DFT results

Formula; Symmetry; System; Theory; Result
ZrVSi2O7; C2; spins alternating (110) planes; r²SCAN; "largest single-site spin moment (m_max) 2.625 Bohr magnetons; energy relative to the ferromagnetically initialized configuration -0.46 meV per V atom"
Fr3KBr4; Cmmm; +3% uniaxial strain along [010], other dimensions held; HSE06; computed band gap 4.85 eV
Ba3Mg2Cu2Bi4; P-3m1; -; vdW-DF3-opt2; "second-order elastic constant C44 26.46 GPa; Poisson's ratio (Voigt–Reuss–Hill average) 0.240; polycrystalline longitudinal elastic wave velocity vl 3.240 km s⁻¹; transverse sound velocity vt of the polycrystalline aggregate 1.894 km s⁻¹; Debye temperature ΘD from the average sound velocity 197.6 K"
Ge3Si4; R-3m; -; vdW-DF-cx; computed band gap 0.00 eV
Ga4SbAs3; Cm; +3% uniaxial strain along [001]; LDA; "ΔE vs. the undeformed cell 7.009 meV per atom; uniaxial stress (tension positive) 3.130 GPa"
Fe2RuAl3; P4/mmm; -; PBEsol+SOC; computed band gap 0.00 eV
CsBiSSe; R3m; +0.8% biaxial strain in the (0001) plane; HSE06; computed band gap 1.66 eV
Ca2Co3Cd; R-3m; -; PBEsol; "theoretical density 6.050 g/cm³; mean NN distance 2.720 Å; lattice constant a 5.097 Å; cell parameter along the c axis 13.52 Å; average Cd-site bond length (12 nearest neighbors) 2.857 Å"